Simulation summary

With HSE, we obtain for AuGaSe2 (space group P-4m2, No. 115) (remark: doubtful: it includes the strain energy of another functional's geometry) a formation energy per atom of -0.39 eV per atom.

With r²SCAN, we obtain for ZnHg4Se2Te3 (space group C2/m) a formation energy per atom of -0.12 eV per atom.

With r²SCAN, we obtain for niobium arsenide (NbAs) (space group Cmcm, No. 63) a formation energy per atom of -0.71 eV per atom.

Calculations on Ga3Al3N4As2 (space group P3m1) with GGA-PBEsol yield a formation energy per atom of -0.54 eV per atom.

Calculations on Be3HgSe4 (space group P-43m, No. 215) with GGA-PBEsol yield a formation energy per atom of -0.57 eV per atom.

Calculations on BeLi2GeSe4 (space group Ama2, No. 40) with r2SCAN-L (remark: doubtful: it includes the strain energy of another functional's geometry) yield a formation energy per atom of -0.74 eV per atom.

Calculations on PuNi2Si2 (space group I4/mmm, No. 139) with LDA yield a formation energy per atom of -0.75 eV per atom.

Calculations on Mg2Al2S2Se3 (space group P-3m1, No. 164) with rev-vdW-DF2 yield a formation energy per atom of -1.22 eV per atom.

With optB86b-vdW, we obtain for MgZrCoIn (space group P4222, No. 93) (remark: doubtful: it includes the strain energy of another functional's geometry) a formation energy per atom of -0.02 eV per atom.

Calculations on In3Ga2Sb5 (space group I-4m2) with SevenNet-l3i5 (machine-learned potential) yield a formation energy per atom of -0.12 eV per atom.

With N12, we obtain for Ru4Co2MnNi (space group Amm2) (remark: doubtful: it includes the strain energy of another functional's geometry) a formation energy per atom of 0.08 eV per atom.

With RPA@r2SCAN, we obtain for LiLa2AgO2Se2 (space group P-4m2, No. 115) a formation energy per atom of -2.39 eV per atom.

With HSE, we obtain for B6NP4As (space group P3m1, No. 156) a formation energy per atom of -0.26 eV per atom.

Calculations on PtLi (space group Pmmn, No. 59) with LDA (remark: doubtful: it includes the strain energy of another functional's geometry) yield a formation energy per atom of -0.39 eV per atom.

Calculations on Ba2WAlO6 (space group Fm-3m, No. 225) with rSCAN yield a formation energy per atom of -2.95 eV per atom.

Calculations on copper(I) hexafluoroantimonate (CuSbF6) (space group R-3, No. 148) with rev-vdW-DF2 yield a formation energy per atom of -2.07 eV per atom.

With SevenNet-l3i5 (machine-learned potential), we obtain for delafossite AgInO2 (space group R-3m) a formation energy per atom of -1.06 eV per atom.

With SCAN, we obtain for Ag5Sn (space group R32, No. 155) (remark: doubtful: it includes the strain energy of another functional's geometry) a formation energy per atom of 0.01 eV per atom.

With SevenNet-l3i5 (machine-learned potential), we obtain for Sc2AlNbO7 (space group C2/m, No. 12) (C2/m ordering, 100% unlike pairs) a formation energy per atom of -3.08 eV per atom.

With HSE, we obtain for MoRu5 (space group Cmmm, No. 65) a formation energy per atom of 0.08 eV per atom.

Calculations on orthorhombic CaVO3 (space group Pnma, No. 62) with r2SCAN+rVV10 yield a formation energy per atom of -3.07 eV per atom.

Calculations on Cu2SiSe3 (space group Cc) with r²SCAN yield a formation energy per atom of -0.36 eV per atom.

With mBEEF, we obtain for Ti5Ni3 (space group Im-3m, No. 229) a formation energy per atom of -0.22 eV per atom.

With PET-OMat-S (machine-learned potential), we obtain for LaGdNi4Ga2 (space group P-6m2) a formation energy per atom of -0.52 eV per atom.

Calculations on ScPtCuIn (space group F-43m, No. 216) with LDA yield a formation energy per atom of -0.68 eV per atom.

With r²SCAN, we obtain for Fe5Co2Pt2Ni (space group P4mm, No. 99) (remark: doubtful: it includes the strain energy of another functional's geometry) a formation energy per atom of -0.19 eV per atom.

With r²SCAN, we obtain for InAl7As7Sb (space group Cm, No. 8) a formation energy per atom of -0.55 eV per atom.

With PET-OMat-S (machine-learned potential), we obtain for CoPtNi2 (space group I-4m2, No. 119) a formation energy per atom of -0.08 eV per atom.

Calculations on RhMn3Ag2 (space group Amm2, No. 38) with r²SCAN (remark: not the ground state) yield a formation energy per atom of -0.03 eV per atom.

With PET-OMAD-S (machine-learned potential), we obtain for lithium aluminum disulfide (LiAlS2) (space group I-42d, No. 122) a formation energy per atom of -1.28 eV per atom.

Calculations on TaCr2CN2 (space group P3m1, No. 156) with LDA (remark: doubtful: it includes the strain energy of another functional's geometry) yield a formation energy per atom of -0.89 eV per atom.

With rVV10, we obtain for carbon diselenide (CSe2) (space group Cmce, No. 64) a formation energy per atom of 0.66 eV per atom.